{"compound": "Ti6Mn2Sr7BaO24", "space_group": "Amm2, orthorhombic", "method": "r2SCAN+U", "bulk modulus [GPa]": 181}
{"compound": "Zr3Sc5", "space_group": "Pmn21, orthorhombic", "method": "r²SCAN", "bulk modulus [GPa]": 69}
{"compound": "La2SrO4", "space_group": "Fd-3m, cubic", "method": "r²SCAN", "bulk modulus [GPa]": 94}
{"compound": "PbTe2", "space_group": "I4/mcm, tetragonal", "method": "r2SCAN+rVV10", "bulk modulus [GPa]": 44}
{"compound": "PtBiO3", "space_group": "P21/m, monoclinic", "method": "r²SCAN", "bulk modulus [GPa]": 151}
{"compound": "AuCuCs2I6", "space_group": "I4/mmm, tetragonal", "method": "r2SCAN+rVV10", "bulk modulus [GPa]": 16}
{"compound": "ScP2O7", "space_group": "P21, monoclinic", "method": "r²SCAN", "bulk modulus [GPa]": 56}
{"compound": "La2N", "space_group": "R-3m, rhombohedral", "method": "r2SCAN+rVV10", "bulk modulus [GPa]": 48}
{"compound": "FeMnScB2", "space_group": "I-4m2, tetragonal", "method": "r²SCAN", "bulk modulus [GPa]": 188}
{"compound": "BaSr2Pd9", "space_group": "R-3m", "method": "r²SCAN", "bulk modulus [GPa]": 101}
{"compound": "PdMnBi2O6", "space_group": "R3, rhombohedral", "method": "r2SCAN+U", "bulk modulus [GPa]": 110}
{"compound": "BiAgKRb", "space_group": "Amm2, orthorhombic", "method": "r2SCAN+rVV10", "bulk modulus [GPa]": 18}